| Compound | Space group | Case | Method | Remark | m_e* [m_0] |
|---|---|---|---|---|---|
| PtZrTiS6 | - | sheet | RPBE | - | 1.42 |
| monoclinic ordered In0.25Ga0.25Al0.5P | Pm | - | DFT-PBEsol | - | 0.26 |
| orthorhombic AsBiO4 | Cmcm | - | DFT-PBE | - | 0.50 |
| rhombohedral LuRbF4 | R-3m | - | DFT-PBEsol | - | 0.49 |
| HfGeSi2O8 | Pmmm | - | DFT-r2SCAN | - | 0.50 |
| trigonal GaAl4YN6 | P3m1 | - | DFT (LDA) | doubtful | 0.37 |
| trigonal Zn5CdS6 | P3m1 | - | PBE+D3(BJ) | - | 0.18 |
| rhombohedral Pb3Si3N8 | R-3m | - | LAK | doubtful: the gap is so narrow that the bands may be inverted | 0.13 |